Calculated properties

We ran DFT-r2SCAN on trigonal Sc₄In₂O₉ [P3̄c1, No. 165] and found that its theoretical energy gap is 4.34 eV.
We ran DFT-r2SCAN on orthorhombic ZrNiAs [Pnma, No. 62] and found that its theoretical energy gap is 0.00 eV.
When AgV3O8 [P21/m] is calculated with DFT-HSE06, the theoretical energy gap is 2.54 eV.
We ran DFT-HSE06 on rhombohedral MgFe(CO₃)₂ [R3̄, No. 148] and found that its theoretical energy gap is 3.94 eV.
We ran r2SCANh on triclinic Sr₁₅In₁₆GeO₄₀ [P1, No. 1] and found that its theoretical energy gap is 2.22 eV.
When monoclinic potassium tetrachromate (K₂Cr₄O₁₃) [Pc, No. 7] is calculated with r2SCAN+U, the theoretical energy gap is 2.18 eV.
When orthorhombic titanium(IV) oxysulfate (TiO(SO₄)) [P2₁2₁2₁, No. 19] is calculated with DFT-r2SCAN, the theoretical energy gap is 3.10 eV.
We ran DFT-HSE06 on monoclinic Gd₂ZrO₅ [C2/c, No. 15] and found that its theoretical energy gap is 4.76 eV.
We ran r2SCAN+rVV10 on tetragonal ZrCd₇Zn₈Sn₁₆Sb₃₂ [P4̄, No. 81] and found that its theoretical energy gap is 0.00 eV.
We ran PBE0 on tetragonal TlAg₇Au₈F₃₂ [I422, No. 97] and found that its theoretical energy gap is 4.29 eV.
We ran G0W0 with spin-orbit coupling on CaCdTi2O6 [R3] and found that its theoretical energy gap is 5.33 eV.
When monoclinic InSb₂S₄I [C2/m, No. 12] is calculated with HSE06+D3, the theoretical energy gap is 1.20 eV.
We ran DFT-HSE06 on monoclinic Mg₁₆Cr₇WN₂₄ [Pm, No. 6] and found that its theoretical energy gap is 0.87 eV.
When triclinic La₈TaV₇O₃₂ [P1, No. 1] is calculated with DFT-HSE06, the theoretical energy gap is 5.20 eV.
When Sc5Ni4Ge6 [Immm] is calculated with r2SCAN+rVV10, the theoretical energy gap is 0.00 eV.
We ran DFT-HSE06 on BiSbTe3 [R3m] and found that its theoretical energy gap is 0.69 eV.
We ran DFT-HSE06 on Ca₃Ga₂Si₃O₁₂ garnet and found that its theoretical energy gap is 6.42 eV.
When trigonal Pb₃TeSe₂ [P3̄m1, No. 164] is calculated with DFT-HSE06, the theoretical energy gap is 0.89 eV.
When Ag2Cd2SnSe5 [C2/m] is calculated with DFT-HSE06, the theoretical energy gap is 0.00 eV.
We ran DD-r2SCANH with spin-orbit coupling on monoclinic Cu₂CdGeSeS₃ [Cm, No. 8] and found that its theoretical energy gap is 1.34 eV.
When α-thallium metal (spin-unpolarized) is calculated with r2SCAN+rVV10, the theoretical energy gap is 0.00 eV. As measured, Tl (P63/mmc) has a band gap of 0 eV (a metal, no gap).
When orthorhombic SrTeS₃ [Pna2₁, No. 33] is calculated with HSE06 with spin-orbit coupling, the theoretical energy gap is 1.92 eV.
We ran DFT-HSE06 on trigonal Sn₃SiO₈ [P3₂21, No. 154] and found that its theoretical energy gap is 3.88 eV.
When NaHf5Te10 [P-1] is calculated with r2SCAN+rVV10, the theoretical energy gap is 0.00 eV.